{"compound": "SeS2", "space_group": "C2", "method": "PBE+D3(BJ)", "remark": "doubtful: the cell and its end members may not have kept one structure", "mixing energy relative to S and Se in the P3121 structure [meV per atom]": 25.14}